| crystal | symmetry | case | theory | remark | result |
|---|---|---|---|---|---|
| Si-doped polar orthorhombic Hf0.5Zr0.5O2 (Pca2₁) with Si on 6.25% of cation sites | - | (111) film at -1% biaxial strain, one quasi-random Hf15Zr15Si2O64 cell, uniform polarization reversal through the tetragonal structure | r2SCAN+rVV10 | not checked against measurements; the tetragonal structure is distorted | energy of the switched state referenced to the as-built state, dopants staying on the same sites 11.4 meV per formula unit; half of the polarisation reversal 2P_s along the c-axis 41.7 μC/cm2; out-of-plane spontaneous polarisation 24.7 μC/cm2 |
| Ti at the Σ13 (510) symmetric tilt grain boundary about [001] in fcc Cu | - | one solute atom per 0.98 nm² | PBEsol | the same calculation in r2SCAN missed its lab check | ΔE_seg for the most stable segregation site, bulk Cu substitutional reference (negative = attractive) -0.82 eV |
| Si(100) 2×1 with each dimer OH-capped on one atom and H-capped on the other, the OH-capped atoms all on the same side of the row, and 0.8 Cl per nm² substituted for OH | - | 1.18 nm² cell | r2SCAN+rVV10 | this method missed its lab check on level shifts | E_HOMO of the slab's top half (vs. vacuum level) -5.28 eV; LUMO energy of the top half of the slab with respect to the vacuum level -3.94 eV |
| the gas-phase reaction InH2(iPr) → InH3 + propene | - | - | PBE0-D3(BJ) | not checked against measurements | enthalpy of reaction at 298 K 89.9 kJ mol⁻¹; entropy change of the reaction at 298 K and 1 bar 137 J/(mol K) |
| first intermediate in the aqueous cleavage of the Si-N bond of Si(OH)3-NH2 (a cluster model of silicon nitride) by acid hydrolysis with H3O⁺ | - | 3 further explicit waters, etchant at 1 mol/L, associative path; at this point: adduct | B3LYP-D4/C-PCM | - | Si-N bond distance (bond to the leaving group) 1.921 Å |
| amorphous In-Ga oxide (In:Ga = 1:2) | - | In atom (neighbours O at 2.10, 2.14, 2.16, 2.18, 2.19 and 2.27 Å; nearest metal Ga at 3.10 Å; 3.06 Å from the defect) at interstitial H (charge +1; as a hydroxyl; nearest metals Ga at 2.4 Å, Ga at 2.5 Å, In at 2.6 Å, In at 2.9 Å and In at 3.1 Å) | r2SCAN | such values missed their lab check, which had only other elements; a learned potential made the glass; the sign means little, as η is near 1 | C_Q(¹¹⁵In) -145 MHz; asymmetry η_Q of the quadrupole coupling tensor 0.97 |
| reaction Co(CH3CH(CH2)CH3)(tmeda)Cl* + H* → Co(tmeda)Cl* + CH3CH(CH3)CH3* on Al/Co-terminated CoAl(110) | - | tmeda: tetramethylethylenediamine | optB88-vdW//rev-vdW-DF2 | this method puts whole depositions too far uphill; a bond is so stretched that an adsorbate may be little more than its pieces | ΔE_rxn (species adsorbed separately) -0.60 eV |
| amorphous phase of In-Ga-Zn-O with 4:2:3 cation stoichiometry | - | O atom (bonded to 2 In and 2 Zn; 3.70 Å from the defect) at interstitial H (charge -1; as H on metal; nearest metals In at 1.9 Å, In at 1.9 Å, Zn at 3.5 Å, Zn at 3.5 Å and In at 3.6 Å) | r2SCAN | such values missed their lab check; a learned potential made the glass; usually not the lowest form at this charge; includes a lasting rearrangement of the glass | C_Q (e²qQ/h) of ¹⁷O 2.91 MHz; asymmetry η_Q of the quadrupole coupling tensor 0.49 |
| stack of α-In2Se3 (fourfold side down), α-In2Se3 (fourfold side down) and α-In2Se3 (fourfold side up) (bottom to top) in AbBcA CbBaC AcBbA stacking | - | sites lettered from the bottom, anions in capitals | rev-vdW-DF2 | not checked against measurements; rough, as the gap is nearly or fully closed | interlayer distance between the facing atomic planes of layers 1 and 2 from the bottom 2.970 Å; interlayer distance between the facing atomic planes of layers 2 and 3 from the bottom 3.004 Å |
| amorphous In-Ga-Zn oxide (In:Ga:Zn = 3:1:2) | - | Ga atom (bonded to 4 O; 3.75 Å from the defect) at interstitial H (charge -1; as a hydroxyl; nearest metals In at 2.7 Å, In at 2.8 Å, In at 2.8 Å, Ga at 2.9 Å and Zn at 3.3 Å) | HSE06 on r2SCAN geometries | such values missed their lab check; a learned potential made the glass; it may ionize in a larger cell; metals trap two of the electrons, and in HSE06 such forms are almost never as stable as charge +1 | gallium-71 quadrupolar coupling C_Q 12.7 MHz |
| hexagonal SiC | P63mc, #186 | interstitial Si at the C core of the basal 30° Shockley partial, 4H polytype, Burgers vector 1/3⟨1-100⟩, line along ⟨11-20⟩, glide plane (0001), core structure: glide set, with its core atoms paired along the line, one defect per 12.3 Å of line | dielectric-dependent r2SCAN hybrid on r2SCAN geometries | the same calculation in r2SCAN missed its lab check in Si; the core shifts or is rebuilt, so it depends on the defects' spacing | dislocation binding energy with the Fermi level at the middle of the band gap, positive if attractive, defect charge +2 in the bulk and 0 at the dislocation core 6.33 eV |
| interstitial O in amorphous Ga-Zn oxide (Ga:Zn = 1:5) | - | charge -1, with O bonded to Zn at 1.94 Å, Zn at 2.02 Å, Zn at 2.07 Å, Zn at 2.11 Å | r2SCAN | a learned potential made the glass | Bader charge on that O atom -1.12 e |
| MoO2Cl2* on Mo(110) | - | - | detailed balance with unit sticking on optB88-vdW//rev-vdW-DF2 | the same calculation in rev-vdW-DF2 missed its lab check on binding energies | base-10 logarithm of the desorption rate constant in s⁻¹ at 200 °C -33.9; base-10 logarithm of the desorption rate constant in s⁻¹ at 300 °C -24.9; base-10 logarithm of the desorption rate constant in s⁻¹ at 400 °C -18.6 |
| cubic BN | F-43m, #216 | Na interstitial defect (Na_{i}) | HSE06 | the carriers may be the host's own; a lower state may be missing; a further charge may be stable; this method missed its lab check | most positive stable charge 1 e; lowest stable charge state 0.00 e |
| HF-assisted hydrolysis of the Si–O bond in Si(CH3)3-OSiH3 (a low-k organosilicate cluster model) in aqueous solution | - | 3 further explicit waters, etchant at 1 mol/L, direct path with no adduct | ωB97M-V/C-PCM//B3LYP-D4 | this method missed its lab check; the change with temperature is unreliable | log10 k (Eyring, per bond, k in s⁻¹, 80 °C, 1 M etchant) -6.3 |
| H2S/Ge(111)-(2×2) adatom/rest-atom reconstruction (bare) | - | coverage 0.60 per nm², intact | rev-vdW-DF2//r2SCAN+rVV10 | the same calculation in r2SCAN+rVV10 missed its lab check; at best metastable, as a reacted form is lower in r2SCAN+rVV10 | E_ads (negative for stable adsorption) -0.28 eV |
| gas-phase fragmentation of RhF2(NH2)⁺ to F⁺ and neutral RhF(NH2) | - | - | ωB97M-V//ωB97X-D3(BJ) | not checked against measurements; a ground state's spin is unsure | reaction energy for dissociation at 0 K 11.04 eV |
| dissociation of adsorbed CH2CHCHCH2 into adsorbed CH2CHCCH2 and H on Ru(10-15) | - | - | rev-vdW-DF2 | not checked against measurements | ΔE_rxn (species adsorbed separately) 0.27 eV |
| the reactant complex of the gas-phase silylation Ni(tmeda)Cl2 + Si2H6 → Ni(tmeda)(SiH3)Cl + SiH3Cl | - | triplet; tmeda: tetramethylethylenediamine | ωB97X-V | - | length of the Ni–Cl bond that is cleaved in the reaction 2.26 Å; MBO of the Ni–Cl bond that breaks in the reaction 0.76; length of the silicon–silicon bond that breaks during the reaction 2.35 Å; Mayer bond order of the Si-Si bond cleaved in the reaction 0.93; r_Ni–Si (bond formed during the reaction) 3.27 Å; Mayer bond order for the nickel–silicon bond established in the course of the reaction 0.08 |
| gas-phase reaction SiCl4 + NH3 → SiCl3(NH2) + HCl | - | - | transition-state theory on ωB97M-V//PBE0-D3(BJ) | not checked against measurements; the barrier from the reactants' complex may be much higher | log10 of the pseudo-first-order rate constant in s⁻¹ at 100 Pa of co-reactant and 200 °C -5.3; log10 of the pseudo-first-order rate constant in s⁻¹ at 100 Pa of co-reactant and 300 °C -3.9; log10 of the pseudo-first-order rate constant in s⁻¹ at 100 Pa of co-reactant and 400 °C -2.9 |
| gas-phase reaction Ru(PF3)5 → Ru(PF3)4 + PF3 | - | - | ωB97M(2)//PBE0-D3(BJ) | the same calculation in ωB97M-V missed its lab check | enthalpy of reaction at 298 K 190.0 kJ mol⁻¹ |
| amorphous Al2O3 with an amorphous HfO2 overlayer | - | Hf atom (bonded to 6 O at 1.90 to 2.28 Å; 2.0 Å from the defect's centre; 0.4 Å into the amorphous HfO2 from the interface) at an O vacancy (charge +2; 0.5 Å into the amorphous Al2O3 from the interface) in a stack | HSE06 | one small model of the interface; includes a wider rearrangement of the stack | IAO partial charge on Hf in the ground state 1.54 e |
| gaseous GeF4(thf) | - | name: tetrafluoro(tetrahydrofuran)germanium | r2SCAN-D4//ωB97X-D3(BJ) | not checked against measurements | ionization energy without geometry relaxation 10.78 eV; adiabatic ionisation potential (AIP) for forming the cation as weakly bound fragments 9.37 eV; AEA (anion consists of loosely bound fragments) 1.28 eV; E(neutral) − E(anion) at the optimised anion geometry (weakly bound fragments) 3.80 eV |
| gaseous MoOCl(OEt) | - | name: chloro(ethoxo)oxomolybdenum | ωB97X-D3(BJ) | - | zero-point energy correction 2.037 eV |
| Ga2O3 (amorphous) | - | O atom (bonded to 3 Ga at 1.87 to 1.92 Å), defect-free, quenched sample 2 | LAK on r2SCAN geometries | such values missed their lab check; a learned potential made the glass | C_Q (e²qQ/h) of ¹⁷O 5.53 MHz |
| polar orthorhombic (Pca21) Hf0.5Zr0.5O2 with Y on 12.5% of the cation sites and Ta on 12.5% of the cation sites | - | stress-free, one quasi-random Hf12Zr12Y4Ta4O64 cell, lowest unconstrained path found for polarization reversal in 32 formula units | r2SCAN+rVV10 | not checked against measurements | ferroelectric switching barrier 29.6 meV per formula unit |
| nonpolar o-phase (Pbcn) Hf0.5Zr0.5O2 (001) film with 6 layers of metal ions and vacuum on both sides | - | indexed on a 5.0 × 5.7 × 5.2 Å cell, Hf and Zr in alternate planes, with 1 H2O taken up on each face per 28 Å² cell | PBEsol on r2SCAN+rVV10 geometries | the same calculation in r2SCAN+rVV10 missed its lab check | surface energy (mean of both faces, relative to the crystal and free H2O at 0 K) 0.62 J m⁻²; E_ads per H2O on the clean slab (negative if exothermic) -1.716 eV |
| ion-pair production in the gas phase (e + ZrCl2(OH) → ZrCl(OH)⁺ + Cl⁻ + e) | - | - | CCSD(T)//ωB97X-D3(BJ) | not checked against measurements | reaction threshold energy from thermochemistry at 0 K 8.57 eV |
| a 4-atom Ru cluster on W(110) | - | lowest flat-lying form | r2SCAN+rVV10 | - | d_min(Ru-Ru) in the cluster 2.86 Å; shortest distance to a surface W atom 2.39 Å; net atomic charge summed over the cluster, Bader method -2.30 e; Hirshfeld net spin population N↑ − N↓ of the cluster 0.0 Bohr magnetons; E_adh (vs. isolated cluster at its as-adsorbed geometry, positive if bound) 22.34 eV |
| gaseous Al(Me-amd)I2 | - | 10 Pa in 100 Pa of N2, Me-amd: N,N'-dimethylacetamidinate | unimolecular rate theory on PBE0-D3(BJ) | the same calculation in ωB97M-V missed its lab check on main-group rates | lg(k_upper / s⁻¹) at 100 °C, one-step unimolecular decomposition, sum over channels -22.0; lg(k_upper / s⁻¹) at 200 °C, one-step unimolecular decomposition, sum over channels -14.5; lg(k_upper / s⁻¹) at 300 °C, one-step unimolecular decomposition, sum over channels -9.5; lg(k_upper / s⁻¹) at 400 °C, one-step unimolecular decomposition, sum over channels -6.0; lower-limit temperature for total one-step unimolecular decomposition at 0.01 s⁻¹ 570 °C |
| amorphous phase of In-Ga-Zn-O with 3:1:1 cation stoichiometry | - | O atom (bonded to 3 In and 1 Ga; 2.05 Å from the defect) at an O vacancy holding two H (charge +2; as one H on metal and a hydroxyl; the missing O was bonded to 2 In and 2 Zn; nearest metals In at 2.0 Å, Zn at 2.2 Å, In at 2.4 Å, Zn at 2.7 Å and Zn at 3.1 Å) | r2SCAN | not checked against measurements; a learned potential made the glass; without the cell's charged background, about 0.2 eV higher per unit of positive charge; with the core hole its sign may differ | initial-state chemical shift of the O 1s binding energy from its mean in the defect-free film 0.51 eV; O 1s binding energy shift in the initial-state approximation, relative to the same atom without the defect 0.23 eV |
| germanium (space group Fd-3m) substitutionally doped with nitrogen to 2.0×10²⁰ atoms/cm³ (0.463 atomic percent) | - | periodic array of neutral dopants, at the undoped r2SCAN lattice, no spin-orbit coupling, conduction band edge taken at L | TASK on r2SCAN geometries | not checked against measurements | shift with doping of the lowest-lying state of the split conduction band minimum (CBM) -0.608 eV; spectral weight of the lowest level formed by splitting of the conduction band edge E_c 8 %; conduction band edge shift ΔE_c on doping (second-lowest split level) -0.019 eV; spectral weight (split conduction band edge, 2nd-lowest level) 73 %; doping-induced conduction band edge shift ΔE_c for the third split level from the bottom 0.202 eV; spectral weight of the third-lowest level into which the conduction band edge splits 16 % |